{"formula": "terbium oxyselenide", "sg": "P-3m1", "xc": "HSE06", "remark": "4f levels left out", "computed smallest direct band-gap energy Eg,dir [eV]": 3.38}
{"formula": "LaYTe2", "sg": "R3m", "xc": "r²SCAN+rVV10", "400–700 nm absorption cross section per volume of a sphere in water in the small-particle limit [μm²/μm³]": 18, "700–1350 nm absorption cross section per volume of a sphere in water in the small-particle limit [μm²/μm³]": 13}
{"formula": "Tl2CeSbS4", "sg": "Imma", "xc": "r²SCAN+rVV10", "E_form [eV/atom]": -1.00}
{"formula": "C18H18Cl2N2", "sg": "P21/c", "xc": "HSE06", "computed smallest direct band-gap energy Eg,dir [eV]": 3.54, "computed band-gap energy (incl. SOC) [eV]": 3.46}
{"formula": "Sr2Au9Zn3", "sg": "C222", "xc": "r2SCAN", "Fermi-level density of states [per eV per atom]": 0.25}
{"formula": "Ba6Sr2Ag", "sg": "P-6m2", "xc": "r2SCAN", "zz component of the Sr electric-field-gradient tensor in its principal axis system [×10²¹ V/m²]": 0.23, "electric field gradient asymmetry η at the strontium nucleus": 0.00, "absolute value of eQV_zz/h at the strontium nucleus [MHz]": 1.68, "highest Sr NQR frequency [MHz]": 0.281, "zz component of the Ag electric-field-gradient tensor in its principal axis system [×10²¹ V/m²]": 0.37, "electric field gradient asymmetry η at the silver nucleus": 0.00}
{"formula": "niobium monosulfide", "sg": "I41md", "xc": "r2SCAN", "average Bader charge of Nb [e]": 1.26, "average Bader charge of S [e]": -1.26}
{"formula": "YSc3", "sg": "Pmmn", "xc": "r2SCAN", "zz component of the Y electric-field-gradient tensor in its principal axis system [×10²¹ V/m²]": -0.52, "electric field gradient asymmetry η at the yttrium nucleus": 0.90}
{"formula": "TaRu2Zn", "sg": "P4/mmm", "xc": "r2SCAN", "interband ε2 averaged over 800–2500 nm": 15}
{"formula": "RhPtZnGa", "sg": "Pmmm", "xc": "r2SCAN", "zz component of the Rh electric-field-gradient tensor in its principal axis system [×10²¹ V/m²]": -4.22, "electric field gradient asymmetry η at the rhodium nucleus": 0.56, "zz component of the Zn electric-field-gradient tensor in its principal axis system [×10²¹ V/m²]": -2.49, "electric field gradient asymmetry η at the zinc nucleus": 0.12, "absolute value of eQV_zz/h at the zinc nucleus [MHz]": 7.35, "highest Zn NQR frequency [MHz]": 2.20}
{"formula": "LaCrF6", "sg": "R-3m", "xc": "r²SCAN+U", "average Bader volume of La [Å^3]": 17.5, "average Bader volume of Cr [Å^3]": 7.4, "average Bader volume of F [Å^3]": 12.1}
{"formula": "Bi2Ga2Cr2O9", "sg": "Pbam", "xc": "r²SCAN+U", "average Bader volume of Bi [Å^3]": 20.9, "average Bader volume of Ga [Å^3]": 8.7, "average Bader volume of Cr [Å^3]": 7.6, "average Bader volume of O [Å^3]": 13.5}
{"formula": "K3Sm3HfS8", "sg": "R-3m", "xc": "r²SCAN+rVV10", "DOS effective mass md* of the conduction band [m₀]": 0.67, "conduction-band effective DOS at room temperature [per cm³]": 1.4e+19, "energy separation to the next conduction band [eV]": 0.31, "effective mass of holes [m₀]": 0.89, "hole DOS mass mdh [m₀]": 2.0, "300 K effective density of valence-band states NV [per cm³]": 6.9e+19}
{"formula": "Rh2SiSb", "sg": "P21/m", "xc": "r2SCAN", "average Bader volume of Rh [Å^3]": 17.4, "average Bader volume of Si [Å^3]": 11.8, "average Bader volume of Sb [Å^3]": 18.9}
{"formula": "TlThF5", "sg": "P21/c", "xc": "r2SCAN", "electron m* (∥ b) [m₀]": 0.86, "me* at 5° from c [m₀]": 6.7, "me* (5° from a*) [m₀]": 19}
{"formula": "V2Zn3", "sg": "I4/mmm", "xc": "r2SCAN", "V–V nearest-neighbor distance [Å]": 2.62, "Zn–Zn nearest-neighbor distance [Å]": 2.62}
{"formula": "Ti3CrCo2", "sg": "Cmmm", "xc": "r2SCAN", "(ρλ)_max (worst transport axis) [×10⁻¹⁶ Ω m²]": 12.5, "transport spin polarisation [%]": 24}
{"formula": "Hf3Zr3FeBi2", "sg": "P-62m", "xc": "r2SCAN", "mean atomic volume [Å³ per atom]": 21.9}
{"formula": "Ni2Au3Zn4", "sg": "C2/m", "xc": "r2SCAN", "bulk elastic modulus [GPa]": 148}
{"formula": "MoO(SO4)", "sg": "P-1", "xc": "r²SCAN+U", "E_form [eV/atom]": -1.72}
{"formula": "BaCa2Ti2O7", "sg": "I4/mmm", "xc": "r²SCAN shifted to the HSE06 gap", "zero-frequency electronic refractive index": 2.15, "optical dielectric constant": 4.61, "real part of the complex refractive index at 589 nm": 2.22, "long-wavelength Δn": 0.044, "Δn(589 nm)": 0.050, "Abbe no.": 21}
{"formula": "VCrC2", "sg": "R-3m", "xc": "r2SCAN", "average Bader volume of V [Å^3]": 7.3, "average Bader volume of Cr [Å^3]": 7.6, "average Bader volume of C [Å^3]": 10.3}
{"formula": "C16H14CoN2O5", "sg": "P-1", "xc": "r²SCAN+rVV10", "DOS effective mass md* of the conduction band [m₀]": 8.6, "conduction-band effective DOS at room temperature [per cm³]": 6.3e+20, "splitting between the lowest CB and the next like-spin CB [eV]": 0.03, "hole DOS mass mdh [m₀]": 23, "300 K effective density of valence-band states NV [per cm³]": 2.7e+21, "E(VB) − E(VB−1) in the spin channel of the valence-band maximum [eV]": 0.01}
{"formula": "Cs3NiF7", "sg": "P4/mbm", "xc": "r²SCAN+U", "per-atom electron population of the occupied Cs(5p) states": 6.0, "band center ε_5p − E_VBM of occupied Cs states [eV]": -5.49, "per-atom electron population of the occupied Ni(3d) states": 7.7, "band center ε_3d − E_VBM of occupied Ni states [eV]": -4.88, "per-atom electron population of the occupied F(2p) states": 5.6, "band center ε_2p − E_VBM of occupied F states [eV]": -2.72}
{"formula": "Sb2OTe2", "sg": "C2/m", "xc": "r²SCAN+rVV10", "per-atom electron population of the occupied Sb(5s) states": 1.8, "band center ε_5s − E_VBM of occupied Sb states [eV]": -8.37, "per-atom electron population of the occupied Sb(5p) states": 2.3, "band center ε_5p − E_VBM of occupied Sb states [eV]": -3.74, "per-atom electron population of the occupied O(2p) states": 5.0, "band center ε_2p − E_VBM of occupied O states [eV]": -4.47}
{"formula": "CsK2MgF5", "sg": "Immm", "xc": "r²SCAN shifted to the HSE06 gap", "direct-transition absorption onset at α = 1 × 10⁴ cm⁻¹ [eV]": 8.32, "computed absorption onset relative to the band gap [eV]": 0.11, "direct-transition absorption onset at α = 10 × 10⁴ cm⁻¹ [eV]": 9.21, "coefficient of direct absorption for 589 nm light [per μm]": 0.00, "ideal solar cell efficiency for a 0.5 μm thick absorber with direct absorption only [%]": 0.0}
{"formula": "Y2PtGa8", "sg": "P4/mmm", "xc": "r2SCAN", "400–700 nm absorption cross section per volume of a sphere in water in the small-particle limit [μm²/μm³]": 12, "700–1350 nm absorption cross section per volume of a sphere in water in the small-particle limit [μm²/μm³]": 4.0}
{"formula": "Ba2TiSe2S2", "sg": "I4/mmm", "xc": "r²SCAN+rVV10", "E_above_hull [meV/atom]": 0.0, "atomization energy per atom [eV/atom]": 5.07, "ρ_calc [g/cm^3]": 4.87}
{"formula": "CoMoF6", "sg": "R-3", "xc": "r²SCAN+U", "mean atomic volume [Å³ per atom]": 13.3}
{"formula": "Mg2Ni3Si Laves phase", "xc": "r2SCAN", "imaginary part of the interband dielectric function at 0.5 eV": 76, "imaginary part of the interband dielectric function at 0.75 eV": 56, "imaginary part of the interband dielectric function at 1 eV": 52, "imaginary part of the interband dielectric function at 1.25 eV": 42, "imaginary part of the interband dielectric function at 1.5 eV": 26, "imaginary part of the interband dielectric function at 2 eV": 15}
{"formula": "C13H10N2O3", "sg": "P-1", "xc": "r²SCAN+rVV10 shifted to the HSE06 gap", "direct-transition absorption onset at α = 1 × 10⁴ cm⁻¹ [eV]": 2.86, "computed absorption onset relative to the band gap [eV]": 0.10, "direct-transition absorption onset at α = 10 × 10⁴ cm⁻¹ [eV]": 2.92, "coefficient of direct absorption for 589 nm light [per μm]": 0.00, "ideal solar cell efficiency for a 0.5 μm thick absorber with direct absorption only [%]": 5.5}
{"formula": "NH4H2PO4", "sg": "P212121", "xc": "r²SCAN+rVV10", "E_form [eV/atom]": -1.28, "experiment": "NH4H2PO4 (I-42d): formation enthalpy -346.75 kcal/mol (298 K)"}